DFT results

compound  symmetry  system  experimental value  functional  remark  result
Hf2TiN2  R-3m  (01-12) surface  -  DFT (r2SCAN)  -  electron work function 3.7 eV
MgCl6  C2/m  (11-1) surface  -  r2SCAN+rVV10  -  γ_surf 0.2 J m-2
Ba2SrTeO6  C2/m  -  -  DFT (r2SCAN)  -  net spin moment 0.0 μB per atom
TbAgTe2  P-421m  -  -  DFT (r2SCAN)  -  CB to CB+1 separation ΔE at the CBM k-point 0.43 eV; minimum energy spacing between the highest and second-highest valence bands near the band edge 0.07 eV; smallest principal effective mass of holes 0.35 m_0; hole effective mass in the heaviest direction 0.53 m_0; energy separation between the VBM and the opposite-spin valence band edge 0.00 eV; vertical energy spacing from the valence band edge to the next band below 0.10 eV
Tb2MgNi2Cd2  Cmmm  (151) surface, no spin  -  DFT (r2SCAN)  -  electron work function 3.4 eV
spinel ZnSc2O4  -  neutral missing O atom (VO)  -  DFT (r2SCAN)  -  change in total cell magnetization due to one vacancy 0.00 Bohr magnetons
delafossite CuGaO2  R-3m  -  density = 6.034 g/cm³ (X-ray)  DFT (r2SCAN)  -  D_calc 6.30 g/cc; decomposition energy (negative if stable) -12 meV per atom; cohesive energy of the solid 4.61 eV per atom
TlCa2Cl5  P21/c  -  -  optB88-vdW  -  net spin moment 0.0 μB per atom
B1 YN  -  -  -  HSE06 (on a learned potential's structures, which DFT didn't relax again where its forces were small, with any size correction from that potential's own relaxations, and in HSE06's lattice)  -  HSE06 migration barrier of interstitial Cu along the lowest-energy path 0.408 eV
AgHg2InSe4  I-42m  -  -  hybrid DFT (HSE06)  -  computed E_gap 0.3 eV
SrIrO4  C2/c  -  -  DFT (r2SCAN)  -  net spin moment 0.0 μB per atom
MoRh6Sn  P4/mmm  (112) surface  -  DFT (r2SCAN)  -  γ_surf 2.1 J m-2
MgAl2GeN4  I-42m  -  -  hybrid DFT (HSE06)  -  computed minimum direct energy gap 4.70 eV; computed band gap in the presence of spin-orbit coupling 4.69 eV
Nd4GeSe3  I4/mmm  -  -  DFT (r2SCAN)  98% if the elements aren't told apart  area fraction of the dominant facet family in the Wulff shape 66 %
LaHfN2  R-3m  (10-17) facet  -  DFT (r2SCAN)  -  electron work function 2.0 eV
TmCoGe2  Cmcm  -  -  DFT (r2SCAN)  -  D_calc 9.09 g/cc; decomposition energy (negative if stable) 34 meV per atom; total density of states (TDOS) at EF 0.41 per eV per atom
In2Te5  C2/m  (10-1) facet  -  r2SCAN+rVV10  -  γ_surf 0.2 J m-2
MgHgZn2Se4  I-42m  interstitial C  -  r2SCAN+rVV10, against HSE06's band edges  -  donor ionization energy 1.11 eV; depth ΔE of the deepest defect level from the closer of Ec and Ev 0.87 eV
Ba2HfO4  I4/mmm  -  -  DD-r2SCANH with spin-orbit coupling  -  DD-r²SCANH direct–fundamental gap difference Eg,dir − Eg 0.14 eV
MnBe15Sn16P32  P-4  (121) facet  -  DFT (r2SCAN)  may be polar  γ_surf 1.0 J m-2
Ba8Sr23IrO32  Pmmm  -  -  PBE0  -  computed E_gap 2.5 eV
CaLa2S4  I-42d  gap: HSE06  -  the Bethe-Salpeter equation (on r2SCAN's bands)  -  S1 exciton binding energy (BSE) 0.150 eV; splitting between the lowest singlet and the first non-dark singlet 0.000 meV
Ni2RhB  Pnma  -  -  DFT (r2SCAN)  -  average volume per atom 10 Å³ per atom
Ti15MoS32  R-3m  -  -  DFT (r2SCAN)  -  average volume per atom 20 Å³ per atom
Mg3Se2S  Cc  Pd incorporated on the Mg sublattice (PdMg)  -  the study of a defect (r2SCAN+rVV10, against HSE06's band edges)  -  mid-gap defect formation energy in the most favourable chemical-potential limit 1.89 eV
römerite (Fe3(SO4)4·14H2O)  -  -  -  r2SCAN+rVV10  -  shear modulus G 12 GPa; elastic modulus 33 GPa
Zr2AlGe  P21/m  (012) facet  -  DFT (r2SCAN)  on (012), next to Al and Zr  r2SCAN final-state (FS) energy of H2 split into neighbouring adsorbates -1.67 eV
Rh3BSb  P63/mmc  (10-10) facet  -  DFT (r2SCAN)  -  γ_surf 1.5 J m-2
Ce2BiN  P4/nmm  -  -  r2SCAN+rVV10  -  D_calc 8.09 g/cc; decomposition energy (negative if stable) -3 meV per atom; cohesive energy of the solid 5.46 eV per atom; total density of states (TDOS) at EF 0.61 per eV per atom
ilmenite-type ZnTiO3  -  (0001) facet  -  the study of adsorption in HSE06+D4 (starting from r2SCAN's structures)  -  OH adsorption energy (HSE06+D4) 2.28 eV
sillenite-type Bi12SiO20  -  -  -  hybrid DFT (HSE06)  -  min[E_CB2(k) − E_CB1(k)] for k near the CBM (HSE06, up to 5 eV) 0.03 eV
MgCdZn2O4  I-42m  -  -  r2SCAN+rVV10  -  computed E_gap 1.3 eV